Computed values

Crystal & Space group & Case & Functional & Remark & Result \\
\hline
PdAu$_5$Zn$_4$ & Cmmm & - & DFT (PBEsol) & - & lowest optical phonon frequency at Γ (imaginary shown as negative) 60.75 cm⁻¹ \\
C$_2$P$_2$O$_6$S$_2$ & C2/c & at 6 GPa & HLE17 & doubtful & effective mass of electrons 1.69 mₑ \\